{"compound": "AlPS₄", "space_group": "No. 82", "system": "biaxially strained by +0.5% in the (001) plane", "method": "DFT-r2SCAN", "min. optical phonon freq. at Γ (imag. as negative) [cm⁻¹]": 110.0, "average lattice thermal conductivity at 300 K [W/m·K]": 8.987, "basal-plane (⊥ c) lattice thermal conductivity at T = 300 K [W/m·K]": 8.435, "c-axis lattice thermal conductivity at 300 K [W/m·K]": 10.09, "average lattice thermal conductivity of the isotopically pure crystal at 300 K [W/m·K]": 9.069}
{"compound": "B31 NiSi", "system": "-1% uniaxial deformation along [100]", "method": "DFT-HSE06", "min. optical phonon freq. at Γ (imag. as negative) [cm⁻¹]": 158.4}
{"compound": "ScRhNi₂", "space_group": "No. 123", "system": "constrained to the ScRhPt₂ lattice", "method": "SevenNet-0 (machine-learned potential)", "min. optical phonon freq. at Γ (imag. as negative) [cm⁻¹]": 77.07}
{"compound": "VMn₃Sn₂C₂", "space_group": "No. 156", "method": "DFT-PBEsol", "min. optical phonon freq. at Γ (imag. as negative) [cm⁻¹]": 76.56}
{"compound": "SO₂", "space_group": "No. 15", "method": "rVV10", "min. optical phonon freq. at Γ (imag. as negative) [cm⁻¹]": -313.7}
{"compound": "Ba2PbF6", "space_group": "Immm", "system": "+1.6% biaxial strain in the (010) plane, other dimensions held", "method": "DFT-r2SCAN", "min. optical phonon freq. at Γ (imag. as negative) [cm⁻¹]": -44.91}
{"compound": "La₄Cu₃Ge", "space_group": "No. 25", "system": "biaxially strained by +1.6% in the (001) plane", "method": "PET-MAD-S 1.6 (machine-learned potential)", "min. optical phonon freq. at Γ (imag. as negative) [cm⁻¹]": 42.40}
{"compound": "Cr₂FeAl", "space_group": "No. 47", "system": "biaxially strained by +2.4% in the (001) plane", "method": "DFT-PBEsol", "remark": "doubtful", "min. optical phonon freq. at Γ (imag. as negative) [cm⁻¹]": 144.7}
{"compound": "Heusler MnFe₂Ga", "method": "DFT-HSE06", "remark": "not the ground state; doubtful", "min. optical phonon freq. at Γ (imag. as negative) [cm⁻¹]": -127.3}
{"compound": "Sc₂CH₂", "space_group": "No. 164", "system": "biaxially strained by -0.5% in the (0001) plane", "method": "DFT-r2SCAN", "min. optical phonon freq. at Γ (imag. as negative) [cm⁻¹]": 217.1}
{"compound": "Pt6CdAg3", "space_group": "Pm", "method": "DFT-r2SCAN", "min. optical phonon freq. at Γ (imag. as negative) [cm⁻¹]": 35.35}
{"compound": "CaHgSe₂", "space_group": "No. 166", "method": "AM05", "min. optical phonon freq. at Γ (imag. as negative) [cm⁻¹]": 80.73}
{"compound": "HgTe", "space_group": "Pmmn", "method": "DFT-PBEsol", "min. optical phonon freq. at Γ (imag. as negative) [cm⁻¹]": 14.21}
{"compound": "SrBi₂O₆", "space_group": "No. 162", "system": "at 3 GPa", "method": "DFT-PBEsol", "min. optical phonon freq. at Γ (imag. as negative) [cm⁻¹]": 77.37, "direction-averaged optical dielectric constant": 4.481, "directionally averaged long-wavelength refractive index": 2.117, "birefringence (n_e − n_o)": -0.313}
{"compound": "La₃Y₃Bi₃Te₂Se", "space_group": "No. 8", "system": "at 3 GPa", "method": "DFT-PBEsol", "min. optical phonon freq. at Γ (imag. as negative) [cm⁻¹]": 46.83}
{"compound": "Sb₄AlNAs₄", "space_group": "No. 82", "system": "-0.5% uniaxial deformation along [110]", "method": "DFT-PBEsol", "min. optical phonon freq. at Γ (imag. as negative) [cm⁻¹]": 49.09}
{"compound": "LuBrI₂", "space_group": "No. 11", "system": "biaxially strained by +0.75% in the (010) plane", "method": "r2SCAN+D3(BJ)", "min. optical phonon freq. at Γ (imag. as negative) [cm⁻¹]": 28.54}
{"compound": "ordered Sn₀.₃₇₅Ge₀.₆₂₅", "space_group": "No. 115", "system": "biaxially strained by -0.75% in the (110) plane", "method": "PET-MAD-S 1.6 (machine-learned potential)", "min. optical phonon freq. at Γ (imag. as negative) [cm⁻¹]": 45.53}
{"compound": "HfTaO₄", "space_group": "No. 109", "system": "constrained to the HfVO₄ lattice", "method": "DFT-PBEsol", "min. optical phonon freq. at Γ (imag. as negative) [cm⁻¹]": -138.3}
{"compound": "LuAgS2", "space_group": "C2", "method": "DFT-r2SCAN", "min. optical phonon freq. at Γ (imag. as negative) [cm⁻¹]": 37.58, "average lattice thermal conductivity at 300 K [W/m·K]": 1.067, "average lattice thermal conductivity of the isotopically pure crystal at 300 K [W/m·K]": 1.068}
{"compound": "RhP", "space_group": "No. 194", "method": "DFT-PBEsol", "min. optical phonon freq. at Γ (imag. as negative) [cm⁻¹]": 53.99}
{"compound": "KLa₂NbO₆", "space_group": "No. 12", "system": "biaxially strained by +1% in the (001) plane", "method": "DFT-HSE06", "min. optical phonon freq. at Γ (imag. as negative) [cm⁻¹]": 87.06}
{"compound": "LuWO₄", "space_group": "No. 13", "system": "at 10 GPa", "method": "DFT-r2SCAN", "min. optical phonon freq. at Γ (imag. as negative) [cm⁻¹]": 101.9}
{"compound": "WMo₃SSe₇", "space_group": "No. 156", "system": "at 3 GPa", "method": "rVV10", "min. optical phonon freq. at Γ (imag. as negative) [cm⁻¹]": 21.76}
{"compound": "In₃AlSb₂As₂", "space_group": "No. 160", "system": "biaxially strained by +1.2% in the (0001) plane", "method": "MACE-MPA-0 (machine-learned potential)", "min. optical phonon freq. at Γ (imag. as negative) [cm⁻¹]": 31.01}
{"compound": "HfNi4Ga", "space_group": "Cmmm", "method": "DFT-PBEsol", "min. optical phonon freq. at Γ (imag. as negative) [cm⁻¹]": 49.48, "electron-phonon coupling parameter": 0.301, "conduction-electron mean free path at 300 K [nm]": 6.600}
{"compound": "Zr₃SeS", "space_group": "No. 63", "method": "DFT-PBEsol", "min. optical phonon freq. at Γ (imag. as negative) [cm⁻¹]": 89.10}
{"compound": "Hf₂CoSn₃", "space_group": "No. 65", "method": "SevenNet-0 (machine-learned potential)", "min. optical phonon freq. at Γ (imag. as negative) [cm⁻¹]": -56.38}
{"compound": "Sr₄PbS₅", "space_group": "No. 139", "method": "DFT-r2SCAN", "min. optical phonon freq. at Γ (imag. as negative) [cm⁻¹]": 10.97}
{"compound": "WCu₄", "space_group": "No. 87", "method": "MACE-MPA-0 (machine-learned potential)", "remark": "doubtful: it relaxed to a cell whose proportions differ from the given one's by over 8%", "min. optical phonon freq. at Γ (imag. as negative) [cm⁻¹]": 124.5}
{"compound": "SnSi3Ge6", "space_group": "Cm", "system": "+3.38% shear strain between [010] and [100]", "method": "SevenNet-0 (machine-learned potential)", "min. optical phonon freq. at Γ (imag. as negative) [cm⁻¹]": 58.59}
{"compound": "LiNbSO6", "space_group": "R3", "method": "PET-OMat-S (machine-learned potential)", "min. optical phonon freq. at Γ (imag. as negative) [cm⁻¹]": 163.9, "average lattice thermal conductivity at 300 K [W/m·K]": 4.208, "basal-plane (⊥ c) lattice thermal conductivity at T = 300 K [W/m·K]": 4.218, "c-axis lattice thermal conductivity at 300 K [W/m·K]": 4.188, "average lattice thermal conductivity of the isotopically pure crystal at 300 K [W/m·K]": 4.213}